KNaBa<sub>2</sub>Br<sub>6</sub> in No. 146, biaxial ε<sub>∥</sub> = -1.5%, (0001) plane
functional: PBEsol
static dielectric constant ε<sub>0</sub>: 6.1

SnSi3 in Pmmn, -2.25% biaxial strain in the (010) plane
functional: evGW0@r²SCAN
remark: doubtful
theoretical direct gap E<sub>g</sub>,dir: 0.624 eV

ScInSb<sub>2</sub>Se<sub>6</sub> in No. 6
functional: PET-OMat-S+D3(BJ) (machine-learned potential)
polycrystalline shear modulus in the Voigt-Reuss-Hill approximation: 16.63 GPa
Young's modulus (Voigt–Reuss–Hill average): 43.30 GPa
Γ-point frequency of the computational cell's topmost phonon branch: 252.0 1/cm
ν<sub>VRH</sub>: 0.302

RbTl<sub>2</sub>CO<sub>3</sub>F in No. 11
functional: HSE06
theoretical bandgap: 4.08 eV

Si2SeS3 in C2
functional: PBEsol
v<sub>L</sub> (polycrystal): 4.213 km s⁻¹
isotropic aggregate V<sub>S</sub>: 2.540 km s⁻¹
Debye temperature from elastic constants: 295.6 K

MgSiO<sub>3</sub> post-perovskite in No. 63
functional: HSE06+BSE
exciton binding energy (lowest direct state): 0.616 eV
energy of the lowest optically active exciton: 6.483 eV
n<sub>BSE</sub>(589 nm): 1.778
experiment: MgSiO3 (enstatite (orthorhombic)): refractive index = 1.65 (at 589 nm, single value)

BaCa2P2 in P-3m1, -1.5% uniaxial strain along [11-20]
functional: r²SCANh
theoretical direct gap E<sub>g</sub>,dir: 2.285 eV
strain energy per atom: 1.239 meV per atom
σ<sub>uniaxial</sub> (tensile > 0): -0.855 GPa

B<sub>4</sub>PAsSb<sub>2</sub> in No. 25, at 6 gigapascals
functional: PET-OMat-S (machine-learned potential)
average volume per atom: 14.8 A^3/atom

WCo2Cu in I4/mmm
functional: r2SCAN
remark: without LO-TO splitting
top zone-centre optical mode: 265 1/cm

NbPt<sub>6</sub>Ga in No. 123
functional: HSE06
density of states within about 0.2 eV of the Fermi energy: 0.146 states/eV per atom

Hf<sub>2</sub>CuC in No. 194
functional: r2SCAN
average volume per atom: 15.3 A^3/atom

ZrHfNbN<sub>3</sub> in No. 156
functional: HSE06
density of states within about 0.2 eV of the Fermi energy: 0.273 states/eV per atom